Computed values

When hydrogen interstitial (H_i) in a-In-Sn-Zn-O with In:Sn:Zn = 3:1:2 (mean over sites) is calculated with HSE06 (remark: a learned potential made the glass; not checked against measurements; leaves out levels buried in the valence band, so may be too shallow; some of its traps are shallow in r2SCAN, and may ionise in a larger cell), the filled Kohn-Sham defect level relative to the conduction band minimum, charge -1, as a hydroxyl beside two trapped electrons is -0.71 eV.
When hydrogen interstitial defect in a-In-Nb-O, In/Nb = 5/1 (mean over sites) is calculated with HSE06 (relaxed in HSE06) (remark: a learned potential made the glass; not checked against measurements; leaves out levels buried in the valence band, so may be too shallow; some of its traps are shallow in r2SCAN, and may ionise in a larger cell), the filled Kohn-Sham defect level relative to the conduction band minimum, charge -1, as a hydroxyl beside two trapped electrons is -1.39 eV.
We ran HSE06 (relaxed in HSE06) on hydrogen interstitial (H_i) in a-In-Sn-Zn-O with In:Sn:Zn = 4:1:1 (mean over sites) (remark: a learned potential made the glass; not checked against measurements; leaves out levels buried in the valence band, so may be too shallow; some of its traps are shallow in r2SCAN, and may ionise in a larger cell) and found that its filled Kohn-Sham defect level relative to the conduction band minimum, charge -1, as a hydroxyl beside two trapped electrons is -0.72 eV.
We ran HSE06 on V_O defect in amorphous In-Hf oxide, In/Hf = 5/1 (mean over 5 sites with 3 In + 1 Hf around the O site) (remark: a learned potential made the glass; probably too shallow; leaves out levels buried in the valence band; some of its traps are shallow in r2SCAN, and may ionise in a larger cell) and found that its occupied KS defect level relative to the CBM, charge state 0 is -0.99 eV.